Calculated properties

Task: estimate the TASK result for an interstitial H defect in the near-interface region of an amorphous HfO2/monolayer WSe2 stack (site 0.4 Å deep in the WSe2 monolayer from interface 2, bound to 1 O (charge +1) or to 1 Hf (charge -1)) (remark: one site in one model; one charge is only metastable; its depth differs with its charge; the same calculation in HSE06 missed its lab check).
Answer: defect level (+1/0) above the valence band edge of monolayer WSe2 3.26 eV and defect level (+1/-1) above the valence band edge of monolayer WSe2 1.93 eV

Task: estimate the TASK result for a Se vacancy with added N near the interface of amorphous Al2O3 on monolayer WSe2 (1.6 Å into the monolayer WSe2 from interface 1) (remark: one site in one model; one charge is only metastable; includes a wider rearrangement of the stack; the same calculation in HSE06 missed its lab check).
Answer: defect level (+1/0) above the valence band edge of monolayer WSe2 -0.21 eV